Simulation summary

Task: estimate the r2SCAN+rVV10 result for a film of Fm-3m vanadium nitride (100) on Pnma lanthanum lutetium oxide (100) (remark: this method failed a lab check: work of separation).
Answer: work of separation 1.26 J/m²

Task: estimate the r2SCAN+rVV10 result for a film of P42/nmc zinc phosphide (001) on I-42d magnesium germanium phosphide (001).
Answer: work of separation 1.23 J/m², shortest distance across 2.21 Å and interface dipole -0.884 eV

Task: estimate the r2SCAN+rVV10 with HSE06 band edges result for a film of P42/nmc zirconia(001) on P63/mmc molybdenum ditelluride (0001), coincidence cell 2.
Answer: valence offset (film less substrate) -3.69 eV and conduction offset (film less substrate) 0.790 eV

Task: estimate the r2SCAN+rVV10 with HSE06 band edges result for a MoTeSe/Mo0.25W0.75Te2 van der Waals heterostructure.
Answer: electron barrier from the lower sheet into the upper -0.490 eV

Q: What does r2SCAN+rVV10 with HSE06 band edges give for K(110) on CaF2(111) (fluorite structure)?
A: The electron barrier is 1.67 eV.

Q: What does r2SCAN+rVV10 with HSE06 band edges give for a film of Fd-3m silicon(100) on P42/mnm manganese dioxide (100)?
A: The valence offset (film less substrate) is 1.50 eV and the conduction offset (film less substrate) is 0.844 eV.

Q: What does r2SCAN+rVV10 give for Fm-3m CaSe(100) on Pnma Ca2SiO4(100)?
A: The work of separation is 0.674 J/m², the shortest distance across is 2.30 Å and the interface dipole is 1.95 eV.

Task: estimate the r2SCAN+rVV10 with HSE06 band edges result for a film of Fm-3m sodium sulfide (111) on P42/mnm tin dioxide (100), coincidence cell 2.
Answer: valence offset (film less substrate) 2.60 eV and conduction offset (film less substrate) 3.33 eV

Q: What does r2SCAN+rVV10 give for a film of P42/m palladium sulfide (110) on F-43m boron arsenide (110)?
A: The work of separation is 1.26 J/m², the shortest distance across is 1.86 Å and the interface dipole is 0.761 eV.

Task: estimate the r2SCAN+rVV10 result for a film of F-43m zinc telluride (100) on P4/nmm bismuth oxyfluoride (001).
Answer: work of separation 0.449 J/m², shortest distance across 2.06 Å and interface dipole 1.04 eV

Q: What does r2SCAN give for GaIn3N4 (Cm, No. 8)?
A: The formation energy is -0.19 eV per atom.

Task: estimate the r2SCAN+rVV10 with HSE06 band edges result for P63/mmc WSe2(0001) on F-43m BP(111)B.
Answer: valence offset (film less substrate) 0.876 eV and conduction offset (film less substrate) 0.342 eV